Within DFT (r2SCAN), orthorhombic Rh$_{2}$PtCu$_{3}$ [No. 38] (shear strain of +2.25% between the [100] and [010] directions) is found to have a lowest zone-centre optic mode frequency (negative when imaginary) of 112.0 cm-1. TaP [I41md] (-2.4% uniaxial strain along [001]) was studied in PET-MAD-S 1.6 (machine-learned potential), where its lowest zone-centre optic mode frequency (negative when imaginary) equals 132.8 cm-1. Within DFT (r2SCAN), LaPtIn3 [I4mm] (-2% biaxial strain in the (001) plane) is found to have a lowest zone-centre optic mode frequency (negative when imaginary) of 38.69 cm-1. Within r2SCAN+D3(BJ), trigonal ordered TaSnS$_{3.5}$Se$_{0.5}$ [No. 156] ([11$\bar{2}$0] axis strained uniaxially by +1.5%) is found to have a lowest zone-centre optic mode frequency (negative when imaginary) of 17.33 cm-1. trigonal ordered MgS$_{0.5}$Te$_{0.5}$ [No. 156] ([0001] axis strained uniaxially by -3%) was studied in DFT (r2SCAN), where its lowest zone-centre optic mode frequency (negative when imaginary) equals 32.50 cm-1. Within DFT-PBEsol, cubic TlRbSe [No. 216] is found to have a lowest zone-centre optic mode frequency (negative when imaginary) of 63.04 cm-1, an orientationally averaged electronic relative permittivity ε$_{r}$,∞ of 5.931, an orientationally averaged refractive index in the long-wavelength limit of 2.435 and a double refraction (n$_{e}$ − n$_{o}$) of 0.000. rhombohedral ZnPbF$_{6}$ [No. 148] ([1$\bar{1}$00] axis strained uniaxially by +2%) was studied in MACE-MPA-0 (machine-learned potential), where its lowest zone-centre optic mode frequency (negative when imaginary) equals 96.97 cm-1. trigonal ZrHfNbN$_{3}$ [No. 156] (-2.25% (0001) biaxial strain) was studied in DFT (r2SCAN), where its lowest zone-centre optic mode frequency (negative when imaginary) equals 121.2 cm-1. Within DFT (LDA), cubic Ba$_{2}$RhVO$_{6}$ [No. 225] is found to have a lowest zone-centre optic mode frequency (negative when imaginary) of 138.3 cm-1. cubic BaFeO$_{3}$ [No. 221] (-1.5% (001) biaxial strain) was studied in hybrid DFT (HSE06), where its lowest zone-centre optic mode frequency (negative when imaginary) equals 71.16 cm-1. Within DFT-PBEsol, trigonal Ti$_{6}$N [No. 162] (+1.5% (0001) biaxial strain) is found to have a lowest zone-centre optic mode frequency (negative when imaginary) of 160.1 cm-1. Ca2LaAlN [P4/mmm] was studied in PET-MAD-S 1.6 (machine-learned potential), where its lowest zone-centre optic mode frequency (negative when imaginary) equals 60.78 cm-1.